At the r²SCAN+rVV10 level, one Kr atom in organosilicate glass (SiCOH) with CH2 as a quarter of its bridges (modelled as Si32C16O48H32) (at one cell's lowest site, centred 3.37 Å from the nearest atom of the undisturbed glass, closest contact Kr to H 3.39 Å, at rest) (remark: the glass is a bond-switching model) shows a largest harmonic wavenumber of the guest species with the host immobilized of 30 cm^-1 and an ω_harm of the guest (2nd highest mode, fixed host) of 10 cm^-1.
According to r²SCAN+rVV10, one H2 molecule in amorphous porous organosilicate (SiCOH) with a 2:3 molar ratio of methyl groups to silicon (Si₂₇C₁₈O₄₅H₅₄ structural model) (guest at the transition state in a single cell's bottleneck, centred 2.77 Å from the closest atom of the undisturbed network, shortest nonbonded contact H···H = 2.72 Å) (remark: the glass is a bond-switching model; the top is approximate, as no saddle converged) has a largest harmonic wavenumber of the guest species with the host immobilized of 4390 cm^-1 and an ω_harm of the guest (2nd highest mode, fixed host) of 160 cm^-1.